Calculated properties

[PW91] defect chalcopyrite CdGa₂Te₄ (I-4, #82): hole mass (harmonic mean over directions) = 0.207 m_e
[PET-OMat-S (machine-learned potential)] TiTaGeSi3 (C222), -3% biaxial strain in the (010) plane: energy relative to the unstrained cell = 36.22 meV/atom, mean in-plane stress, positive in tension = -13.65 GPa
[PBE] La₂Ag₃Au₃Al₄ (Amm2, #38): energy of formation = -0.53 eV per atom
[GFN1-xTB (tight binding)] NbW₂Mo₃S₆Se₆ (P-62m, #189): volume = 18.0 Å³ per atom
[PET-OMat-S (machine-learned potential)] Sc3Y2N5 (R-3m) (remark: without LO-TO splitting): top optical phonon = 595 cm⁻¹
[PBE+D3(BJ)] LiBO₂ (P2₁/c, #14), -2.25% uniaxial strain parallel to [001] (remark: doubtful): hole mass (harmonic mean over directions) = 2.166 m_e
[MACE-MPA-0 (machine-learned potential)] TaNb₂P₃ (P-3m1, #164): shear modulus (Hill average) = 82.14 GPa, Young's modulus (Hill average) = 210.0 GPa, elastic constant C11 = 255.2 GPa, elastic constant C12 = 77.13 GPa, elastic constant C13 = 131.9 GPa, elastic constant C33 = 233.4 GPa
[PBE] orthorhombic tridymite (SiO₂) (C222₁, #20), under biaxial strain of +1% in the (001) plane: longest distance from Si to its first shell of neighbours = 1.626 Å, strain normal to the (001) plane = -0.007 %
[PBE] LaYAl₂O₆ (I-42m, #121), under biaxial strain of -2% in the (001) plane: energy relative to the unstrained cell = 9.335 meV/atom, mean in-plane stress, positive in tension = -7.001 GPa
[HSE06] Ga₃B₅N₆P₂ (P3m1, #156): theoretical band gap = 0.37 eV
[PBEsol] anatase TiO₂ (I4₁/amd, #141): energy relative to the P6422 structure = -126.1 meV/atom
[BLYP] ordered Sn₀.₂₅Ge₀.₇₅Se (Cm, #8) (remark: doubtful: it includes the strain energy of another functional's geometry): energy of formation = -0.16 eV per atom